We ran Stillinger-Weber (force field) on ordered HgSe₀.₈Te₀.₂ (I4̄m2, no. 119) and found that its average volume per atom is 29 Å³/atom.